First-principles data

Within LAK, tetragonal intermetallic VMnZn (I4mm) (remark: doubtful: it includes the strain energy of another functional's geometry) is found to have a formation energy per atom of 0.24 eV/atom.
rhombohedral TaNb2N3 (tantalum niobium nitride) (R32) was studied in PET-OMAD-S (machine-learned potential), where its G_Hill equals 192.9 GPa, its Young's modulus E in the Hill approximation equals 477.2 GPa, its elastic tensor component C11 equals 528.0 GPa, its elastic tensor component C12 equals 177.4 GPa, its elastic tensor component C13 equals 157.9 GPa and its elastic tensor component C33 equals 694.2 GPa.
InN (F-43m) (+2.4% biaxial strain in the (001) plane, other dimensions held) was studied in GFN1-xTB (tight binding), where its strain energy Es equals 9.737 meV atom⁻¹ and its average in-plane stress (σxx + σyy)/2 (tensile > 0) equals 3.673 GPa.
tetragonal intermetallic V2In (I4/mmm) was studied in vdW-DF3-opt1, where its lowest zone-centre optic mode frequency (negative when imaginary) equals 160.4 cm-1.